* Nb3TeBr3Cl4 (P3m1): r²SCAN+rVV10 mass density 4.60 g/cm³, energy above the convex hull of competing phases 15 meV per atom, energy of cohesion 4.26 eV atom⁻¹
* Sr4Nb5O15 (C2/m), (40-1) slab: RPBE energy of hydrogen adsorption with the revised Perdew–Burke–Ernzerhof (RPBE) functional -0.95 eV
* CaZnBi2 (I4/mmm), (105) surface: r2SCAN meta-GGA adsorption energy of the undissociated H2 molecule with the r²SCAN meta-GGA -0.12 eV
* c-Zr3N4 (I-43d), interstitial H: r²SCAN, against HSE06's band edges defect formation energy of interstitial hydrogen in the +1 charge state for EF at the top of the valence band 0.61 eV
* YAl7N8 (Cm), (021) slab: r2SCAN meta-GGA surface energy σ 1.81 J/m2
* Hg6Tl (P4/mmm): r²SCAN+rVV10 G 4 GPa, Young modulus 11 GPa
* SrSiN2 (P21/c), (100) slab: r²SCAN+rVV10 surface energy σ 0.84 J/m2
* ordered CdTe0.5Se0.5 (P-4m2): derived from HSE06, and from the study of doping limits (r²SCAN+rVV10, against HSE06's band edges) separation of the n-type and p-type Fermi-level pinning energies 2.19 eV
* Hg8Cd7PdO16 (C2/m): DFT (PBEsol) mass density 9.22 g/cm³, energy above the convex hull of competing phases 35 meV per atom, DOS at the Fermi level 0.11 per eV per atom
* Mg3BN3 (P4/mmm), neutral N vacancy: r2SCAN meta-GGA change in total supercell magnetisation on introducing a vacancy 0.00 μB
* BaSrNdSbO6 (F-43m), (100) surface: r2SCAN meta-GGA surface energy σ 1.06 J/m2
* AgMg2InS4 (Pmn21): r2SCAN meta-GGA B0 59 GPa
* Zr2SnN (P63/mmc), (10-12) slab: r2SCAN meta-GGA vacuum work function 3.57 eV
* chalcopyrite zinc tin arsenide, (101) slab: r2SCAN meta-GGA surface energy σ 0.66 J/m2
* K6CdBr8 (Fm-3m): r²SCAN+rVV10 ΔEf -1.78 eV atom⁻¹
* Ta2CN (P4/mmm): r2SCAN meta-GGA DFT-r2SCAN adsorption energy of atomic fluorine -2.097 eV
* K4CdAs2 (R-3m): G₀W₀@r²SCAN (with r²SCAN's spin-orbit coupling added) theoretical minimum direct band gap (G0W0+SOC) 1.72 eV, theoretical difference between the direct and fundamental band gaps (G0W0+SOC) 0.00 eV
* TlBiSe2 (thallium bismuth selenide) (R-3m), (10-14) slab: r²SCAN+rVV10 surface energy σ 0.38 J/m2
* BaPd5Sb2 (Immm): r2SCAN meta-GGA atomic volume 21.0 Å3/atom
* Rh4Cu (R-3m): r2SCAN meta-GGA atomic volume 13.4 Å3/atom
* CeNi2Al3 (P6/mmm): r2SCAN meta-GGA mass density 5.82 g/cm³, energy above the convex hull of competing phases 13 meV per atom, energy of cohesion 4.62 eV atom⁻¹, DOS at the Fermi level 0.66 per eV per atom
* CeRu2CP (Cmcm), (132) slab: r²SCAN+rVV10 surface energy σ 2.09 J/m2
* Ni8ZnSi2 (Immm), (114) slab, ISPIN = 1: r2SCAN meta-GGA vacuum work function 4.84 eV
* PbIn4Te7 (Pmn21): r2SCAN meta-GGA magnetic moment per atom 0.00 μB/atom